Calculated properties

With rev-vdW-DF2, we obtain for W(CH)(ads) on W(110) (remark: this method missed its lab check) a formation energy with W(s), CH4(g) and H2(g) as reference states of 1.54 eV. Calculations on the I2-type BSF on (0001) in gallium nitride (GaN) (space group #186) with LDA on r2SCAN geometries (remark: the same calculation in r2SCAN missed its lab check) yield a planar fault energy of 40.3 mJ/m². Calculations on an O atom (bonded to 3 In; 2.68 Å from the defect) at an O vacancy holding one H (charge +1; as H on metal; the missing O was bonded to 3 In and 1 Ga; nearest metals Ga at 1.9 Å, In at 2.5 Å, In at 2.5 Å, In at 2.6 Å and Ga at 3.3 Å) in amorphous InGaZnO4 of low density (5.53 g/cm³) with r2SCAN (remark: not checked against measurements; a learned potential made the glass; without the cell's charged background, about 0.2 eV higher per unit of positive charge; with the core hole its sign may differ) yield an initial-state O 1s core-level shift (CLS) from the mean O binding energy in the defect-free film of -0.19 eV and an initial-state O 1s core-level binding energy shift relative to the same atom in the defect-free structure of 0.22 eV. With PBE0-D3(BJ)//ωB97X-D3(BJ), we obtain for gaseous IrF2Cl⁺ (quartet, cation of: chlorodifluoroiridium) (remark: a ground state's spin is unsure) an electronic energy of the S = 1/2 state relative to the S = 3/2 state of 0.12 eV. Calculations on the gas-phase reaction ZnMe(OH) → Zn(OH) + Me with PBE0-D3(BJ) (remark: the same calculation in ωB97M-V missed its lab check) yield a DH_298 (bond dissociation enthalpy) of 307.0 kJ/mol and a reaction entropy at 298 K and 1 bar of 138 J/(mol K). With r2SCAN+rVV10, we obtain for monoclinic HfO2 (P21/c) alloyed with Al and Nb at 3.12% and 3.12% of the metal sites, respectively (zero pressure, one Hf30AlNbO64 SQS) a mean Bader charge on Al atoms of 2.60 e, a mean Bader charge on Hf atoms of 2.72 e, a mean Bader charge on Nb atoms of 2.88 e and a mean Bader charge on O atoms of -1.36 e. Calculations on the dissociation of adsorbed C2H5 into adsorbed C2H4 and H on the Co/Si-terminated CoSi(100) surface with rev-vdW-DF2 (remark: not checked against measurements) yield a ΔE_r (each adsorbed species calculated separately) of 0.06 eV. Calculations on Ni on Ti's site in anatase TiO2 (space group I41/amd) with r2SCAN yield a shortest Ni–O bond length, q = +3 of 1.75 Å, a Ni displacement from the ideal lattice site, charge state +3 of 0.19 Å, a shortest Ni–O bond length, q = +2 of 1.84 Å, a Ni displacement from the ideal lattice site, charge state +2 of 0.16 Å, a shortest Ni–O bond length, q = -2 of 1.98 Å and a Ni displacement from the ideal lattice site, charge state -2 of 0.00 Å. Calculations on Si on a lattice site in alpha-Ge (at the measured lattice, charge 0, Td symmetry, local vibrational mode: the only one, 3-fold degenerate) with r2SCAN yield a harmonic vibrational wavenumber of 383 1/cm, a harmonic vibrational frequency (64-site supercell, single k-point) of 392 1/cm and an ω_harm (defect ²⁸Si → ³⁰Si) of 373 1/cm. Calculations on the gas-phase reaction Rh(thd)3 + NH3 → Rh(NH2)(thd)2 + Hthd (thd: 2,2,6,6-tetramethyl-3,5-heptanedionato) with PBE0-D3(BJ) (remark: not checked against measurements; the saddle lies below the separated products; a lower saddle may have been missed; the barrier from the reactants' complex may be much higher) yield a ΔH‡ (298 K), one step, relative to separated reactants of 116.8 kJ/mol and an entropy of activation at 298 K and 1 bar (elementary step, from separated reactants) of -142 J/(mol K). Calculations on SiH2(NEt2)2 adsorbed on TiN(111), with a full layer of O in the places of the next N, and H on one O in three (intact molecule, surface coverage 0.62 nm^-2) with r2SCAN+rVV10 (remark: an idealized termination; at best metastable, as a reacted form is lower in r2SCAN+rVV10) yield a surface deformation energy of 0.21 eV, an E_def(adsorbate) of 0.31 eV, an interaction energy of adsorbate and substrate frozen in their adsorbed geometries of -1.65 eV and a nonlocal dispersion contribution to the adsorption energy of -0.70 eV. Calculations on the process H2NO(g) + e⁻ → NH2(g) + O⁺(g) + 2e⁻ with PBE0-D3(BJ)//ωB97X-D3(BJ) (remark: not checked against measurements) yield an E_th (thermochemical, 0 K) of 17.79 eV. Calculations on the gas-phase dissociative ionization e⁻ + BCl(NMe2) → B(NMe2)⁺ + Cl + 2 e⁻ with CCSD(T)//ωB97X-D3(BJ) (remark: not checked against measurements) yield an E_th (thermochemical, 0 K) of 12.06 eV. With ωB97M-V/SMD//B3LYP-D4 with no outer waters, we obtain for the aqueous equilibrium [Ag(H2O)5]⁺ + C2H3O2⁻ ⇌ [Ag(C2H3O2)(H2O)2] + 3 H2O (ligand, in any protonation state: acetate) (remark: this method missed its lab check; the method's mean absolute error on like measurements is 8.1 log units; a structure keeps a stray imaginary mode) a common logarithm of the equilibrium binding constant at 25 °C of 5.4 and a ΔG°_rxn(25 °C) of -30.9 kJ/mol. Calculations on an O atom (bonded to 2 In, 1 Ga and 1 Zn; to 2 In and 1 Ga without the defect; 2.87 Å from the defect) at an O vacancy holding two H (charge 0; as two H on metals; the missing O was bonded to 3 In and 1 Ga; nearest metals Ga at 1.9 Å, In at 2.3 Å, In at 2.3 Å, In at 2.4 Å and In at 3.5 Å) in In-Ga-Zn oxide (amorphous, 5:1:3 metal atomic ratio) with r2SCAN (remark: such values missed their lab check; a learned potential made the glass) yield a nuclear quadrupole coupling constant C_Q of ¹⁷O of 3.22 MHz and a quadrupolar asymmetry parameter η_Q of 0.67. With LDA on r2SCAN+rVV10 geometries, we obtain for a shorted capacitor of polar (Pca21) Hf0.5Zr0.5O2 (001) between Mo(110) electrodes (8 cation planes thick, ordered alloy, bcc Mo strained to fit the film, abrupt single-domain model, polarization counted from cubic fluorite, with Al in place of all the outermost cations and 1/2 O removed for each outermost cation at its top interface, at the bottom electrode) (remark: the same calculation in r2SCAN+rVV10 missed its lab check; includes any change in the interface's bonding) a Φ_n(P away from electrode) − Φ_n(P toward electrode) of 0.09 eV. With optB88-vdW//rev-vdW-DF2, we obtain for SiI2N(C(CH3)(NCH3))(CH3)* → Me-amd* + SiI2* on Ni-terminated δ-Ni2Si(100) (b < a < c) (Me-amd: N,N'-dimethylacetamidinate) (remark: the same calculation in rev-vdW-DF2 missed its lab check; the barrier may be too low, as DFT didn't follow the whole path) a forward barrier E_a,fwd, referenced to the adsorbed reactant of 0.21 eV. With harmonic transition-state theory on r2SCAN+rVV10//rev-vdW-DF2, we obtain for the transfer of the cyclo[CCHCHCHCHCH] ligand from Ru(cyclo[CCHCHCHCHCH])(chd)* to the Ru(0001) surface, leaving Ru(chd)* (chd: 1,3-cyclohexadiene) (remark: the same calculation in rev-vdW-DF2 missed its lab check on barriers) a log10 of the forward rate constant in s⁻¹ at 200 °C of 7.9, a log10 of the forward rate constant in s⁻¹ at 300 °C of 8.8, a log10 of the forward rate constant in s⁻¹ at 400 °C of 9.5 and a 300 °C reverse rate constant per site at unit coverages, log10(k/s⁻¹) of 9.4. With G0W0 from r2SCAN + r2SCAN relaxation energies, we obtain for Cr on the Hf site in tetragonal HfO2 (remark: less sure for a partly filled d or f shell; a charge may not be stable; the host's gap may be too narrow; not converged with the cell's size; not checked against measurements) a transition level ε(2+/+) measured from the VBM of 1.73 eV. Calculations on substitutional P on the Se site in freestanding 2H-WSe2 monolayer with r2SCAN+rVV10 (remark: such values missed their lab check) yield a transition level ε(0/-) measured from the VBM of 0.47 eV, a transition level ε(0/-) measured down from the CBM of 1.24 eV and a defect level ε(0/-1) with respect to the vacuum level of -4.88 eV. With PBE0-D3(BJ)//ωB97X-D3(BJ), we obtain for the gas-phase dissociative ionization e⁻ + InMe(nBu) → In(nBu) + CH3⁺ + 2 e⁻ (remark: not checked against measurements) an E_th (thermochemical, 0 K) of 11.15 eV. Calculations on CF3C(O)2CHC(CF3)O(ads) → CHC(CF3)O(ads) + CF3C(O)O(ads) on Ir(211) with harmonic transition-state theory on RPBE//rev-vdW-DF2 yield a log10 of the forward rate constant in s⁻¹ at 200 °C of 8.2, a log10 of the forward rate constant in s⁻¹ at 300 °C of 9.0, a log10 of the forward rate constant in s⁻¹ at 400 °C of 9.6 and a 300 °C reverse rate constant per site at unit coverages, log10(k/s⁻¹) of -9.6. With r2SCAN ΔSCF, we obtain for a Zn atom (neighbours O at 1.92, 1.92, 2.02 and 2.09 Å; nearest metal Zn at 2.98 Å; 2.65 Å from the defect) at interstitial H (charge +1; as a hydroxyl; nearest metals In at 2.6 Å, Zn at 2.7 Å, In at 2.7 Å, In at 2.7 Å and In at 2.8 Å) in In-Ga-Zn oxide (amorphous, 2:1:2 metal atomic ratio) (remark: not checked against measurements; a learned potential made the glass; without the cell's charged background, about 0.2 eV higher per unit of positive charge) a XPS chemical shift ΔE_b of the Zn 2p level relative to its mean in the defect-free film of 0.16 eV. With rev-vdW-DF2, we obtain for MoH2Cp2 adsorbed on Mo(321) (remark: this method missed its lab check) an energy of adsorption (negative = exothermic) of -4.55 eV and a formation energy with Mo(s), CH4(g) and H2(g) as reference states of 7.24 eV.